Computed values

We ran rev-vdW-DF2 on r2SCAN+rVV10 geometries on one HF molecule in SiOₓ (amorphous, x = 1.5, cell formula Si44O66) (at one cell's bottleneck, in a ring of 8 Si and 7 O atoms, centred 1.81 Å from the nearest atom of the undisturbed glass, closest contact H to O 1.68 Å) (remark: not checked against measurements; the glass is a bond-switching model) and found that its barrier to permeation (highest point of the easiest path through the glass, relative to the free gas) is 0.59 eV and its barrier to diffusion (highest point of the easiest path through the glass, relative to the lowest site) is 1.11 eV. We ran r2SCAN+rVV10 on one He atom in Ta2O5 glass (at one cell's bottleneck, in a ring of 6 Ta and 6 O atoms, centred 1.73 Å from the nearest atom of the undisturbed glass, closest contact He to O 2.09 Å) (remark: not checked against measurements; a learned potential made the glass) and found that its barrier to permeation (highest point of the easiest path through the glass, relative to the free gas) is 0.81 eV, its barrier to diffusion (highest point of the easiest path through the glass, relative to the lowest site) is 0.83 eV and its zero-point correction to the barrier to permeation is 0.06 eV. When one H2O molecule in CaMgSi2O6 glass (at one supercell's bottleneck, with a closest H–O contact of 1.53 Å and its centre 1.93 Å from the nearest atom of the empty host) is calculated with PBE0-D3(BJ) on r2SCAN+rVV10 geometries (remark: not checked against measurements; a learned potential made the glass; bonds of the glass change; for the intact gas, which may also react with the glass; a lower path may be missing), the barrier to permeation (highest point of the easiest path through the glass, relative to the free gas) is 0.28 eV and the barrier to diffusion (highest point of the easiest path through the glass, relative to the lowest site) is 1.52 eV. We ran r2SCAN+rVV10 on one H2O molecule in GeO2 glass (at one cell's bottleneck, in a ring of 11 Ge and 11 O atoms, centred 2.18 Å from the nearest atom of the undisturbed glass, closest contact H to O 1.89 Å) (remark: not checked against measurements; a learned potential made the glass) and found that its barrier to permeation (highest point of the easiest path through the glass, relative to the free gas) is -0.24 eV, its barrier to diffusion (highest point of the easiest path through the glass, relative to the lowest site) is 0.69 eV and its zero-point correction to the barrier to permeation is 0.11 eV.